binary-encounter-Bethe (BEB) theory on G0W0 levels//ωB97X-D3(BJ) predicts that gaseous Sn(OH)4 (name: tetrahydroxotin) (remark: not checked against measurements) has a total electron-impact ionization cross section at 15 eV of 0.932 Å², a total electron-impact ionization cross section at 20 eV of 3.14 Å², a total electron-impact ionization cross section at 30 eV of 6.63 Å², a total electron-impact ionization cross section at 50 eV of 9.98 Å², a total electron-impact ionization cross section at 70 eV of 11.0 Å² and a total electron-impact ionization cross section at 100 eV of 11.2 Å².